Task: estimate the SG4 result for ScZn₃Zr (space group Cmcm, No. 63).
Answer: computed E_gap 0.0 eV

Q: What does optPBE-vdW give for a slab cut parallel to the (112̄0) plane of ordered Ga₀.₂₅Al₀.₇₅P₀.₇₅As₀.₂₅ (around 10 Å in thickness, indices relative to the ordered structure's axes)?
A: The computed E_gap is 1.7 eV.

Q: What does r2SCAN give for Sc₆SiZn₅(010) surface (space group Cmmm, No. 65) (14.0 Å thick layer)?
A: The computed E_gap is 0.0 eV.

Task: estimate the PBEsol result for arsenopyrite-type rhodium diantimonide(001) surface (9.0 Å thick layer).
Answer: computed E_gap 0.0 eV